Task: estimate the B3LYP-D4/C-PCM result for the third transition state in the aqueous cleavage of the Si-O bond of SiF3-OSi(CH3)3 (a cluster model of a silylated oxide or low-k film) by H3PO4 (3 further explicit waters, etchant at 1 mol/L, associative path; at this point: H transfer).
Answer: r(Si–O_leaving) 1.770 angstrom and magnitude of the unstable-mode frequency 530 1/cm

Q: What does B3LYP-D4/C-PCM give for the first intermediate in the cleavage of the Si–O bond of the SiO2 cluster model SiF3-OSi(OH)3 by H2F3⁻ in water (3 further explicit waters, etchant at 1 mol/L, associative path; at this point: adduct)?
A: The r(Si–O_leaving) is 1.641 angstrom.

Task: estimate the B3LYP-D4/C-PCM result for the fourth transition state in the aqueous cleavage of the Si-O bond of SiF3-OAs(OH)2 (a cluster model of arsenic-doped oxide) by H3PO4 (3 further explicit waters, etchant at 1 mol/L, associative path; at this point: Si-O breaks).
Answer: r(Si–O_leaving) 2.866 angstrom and magnitude of the unstable-mode frequency 64 1/cm

Q: What does B3LYP-D4/C-PCM give for the first transition state in the aqueous cleavage of the Si-O bond of Si(OH)3-OZr(OH)3 (a cluster model of a silicate of Zr) by water (helped by H3PO4) (3 further explicit waters, etchant at 1 mol/L, associative path; at this point: Si-O forms)?
A: The r(Si–O_leaving) is 1.668 angstrom, the magnitude of the unstable-mode frequency is 143 1/cm, the internuclear distance of the nascent Si–O bond is 2.249 angstrom and the entering group–reaction centre–leaving group angle is 85 deg.

Task: estimate the ωB97X-D3(BJ) result for the transition state for Si(OCH3)3(CH2CH2CH3) + HOSiH2OSiH2OH → Si(OCH3)2(CH2CH2CH3)(OSiH2OSiH2OH) + CH3OH in the gas phase (singlet path; path: proton relay through the neighboring OH; second reactant: a molecular model of a pair of neighbouring silanols; surface modeled: silica).
Answer: distance between the Si and O atoms of the bond being made 1.87 angstrom, Si–O Mayer bond order (forming bond) 0.69, H-O distance (shorter forming bond) 1.11 Å, H-O Mayer bond order (shorter forming bond) 0.62, H-O distance (longer forming bond) 1.23 Å and H-O Mayer bond order (longer forming bond) 0.48

Task: estimate the B3LYP-D4/C-PCM result for the second transition state in the aqueous cleavage of the Si-O bond of Si(OH)3-OH by H2F3⁻ (3 further explicit waters, etchant at 1 mol/L, associative path; at this point: Si-O breaks).
Answer: r(Si–O_leaving) 2.238 angstrom and magnitude of the unstable-mode frequency 148 1/cm

Q: What does B3LYP-D4/C-PCM give for the first transition state in the aqueous cleavage of the Si-O bond of Si(NHSiH3)(OSiH3)(OH)-OSiH3 (a cluster model of silicon oxynitride) by water (helped by H3PO4) (3 further explicit waters, etchant at 1 mol/L, associative path; at this point: Si-O forms)?
A: The r(Si–O_leaving) is 1.609 angstrom, the magnitude of the unstable-mode frequency is 131 1/cm, the internuclear distance of the nascent Si–O bond is 2.358 angstrom and the entering group–reaction centre–leaving group angle is 82 deg.

Task: estimate the B3LYP-D4/C-PCM result for the first-formed intermediate in the aqueous reaction of HF with the SiO2 model cluster SiF3-OSi(OH)F2 that cleaves the silicon–oxygen bond (3 further explicit waters, etchant at 1 mol/L, associative path; at this point: adduct).
Answer: r(Si–O_leaving) 1.657 angstrom

Task: estimate the B3LYP-D4/C-PCM result for the third transition state in the aqueous cleavage of the Si-O bond of SiF3-OPO(OH)2 (a cluster model of phosphosilicate glass) by water (helped by H3PO4) (3 further explicit waters, etchant at 1 mol/L, associative path; at this point: Si-O breaks).
Answer: r(Si–O_leaving) 2.508 angstrom and magnitude of the unstable-mode frequency 62 1/cm

Q: What does B3LYP-D4/C-PCM give for TS1 (aqueous Si–O cleavage by NH2O⁻, SiF3-OSi(OH)3 cluster model of SiO2) (3 further explicit waters, etchant at 1 mol/L, associative path; at this point: Si-O forms and H transfer)?
A: The r(Si–O_leaving) is 1.603 angstrom, the magnitude of the unstable-mode frequency is 180 1/cm, the internuclear distance of the nascent Si–O bond is 2.202 angstrom and the entering group–reaction centre–leaving group angle is 87 deg.

Q: What does B3LYP-D4/C-PCM give for the second transition state in the aqueous cleavage of the Si-O bond of Si(NH2)3-OSiH3 (a cluster model of silicon oxynitride) by OH⁻ (3 further explicit waters, etchant at 1 mol/L, associative path; at this point: Si-O breaks)?
A: The r(Si–O_leaving) is 2.501 angstrom and the magnitude of the unstable-mode frequency is 108 1/cm.

Q: What does B3LYP-D4/C-PCM give for the second intermediate in the aqueous cleavage of the Si-O bond of SiF3-OSiF3 (a cluster model of SiO2) by F⁻ (3 further explicit waters, etchant at 1 mol/L, associative path; at this point: adduct)?
A: The r(Si–O_leaving) is 1.752 angstrom.

Q: What does B3LYP-D4/C-PCM give for the intermediate in the aqueous cleavage of the Si-O bond of Si(OH)F2-OSiH3 (a cluster model of SiO2) by HF with HCl (3 further explicit waters, etchant at 1 mol/L, its parts already together, associative path; at this point: adduct)?
A: The r(Si–O_leaving) is 1.681 angstrom.

Task: estimate the B3LYP-D4/C-PCM result for the second intermediate in the aqueous cleavage of the Si-O bond of Si(OSiH3)2(CH3)-OSiH3 (a cluster model of a low-k organosilicate) by HF with acetic acid (3 further explicit waters, etchant at 1 mol/L, its parts already together, associative path; at this point: adduct).
Answer: r(Si–O_leaving) 2.013 angstrom, interatomic distance between Si and F in the new bond 1.739 angstrom and angle between the newly formed bond and the leaving-group bond 174 deg

Q: What does B3LYP-D4/C-PCM give for the fourth transition state in the aqueous cleavage of the Si-O bond of SiF3-OSi(OH)3 (a cluster model of SiO2) by H3PO4 (3 further explicit waters, etchant at 1 mol/L, associative path; at this point: H transfer)?
A: The r(Si–O_leaving) is 1.963 angstrom and the magnitude of the unstable-mode frequency is 361 1/cm.

Task: estimate the B3LYP-D4/C-PCM result for the first intermediate in the aqueous cleavage of the Si-O bond of Si(OH)2F-OSiH3 (a cluster model of SiO2) by water (helped by H3PO4) (3 further explicit waters, etchant at 1 mol/L, associative path; at this point: adduct).
Answer: r(Si–O_leaving) 1.640 angstrom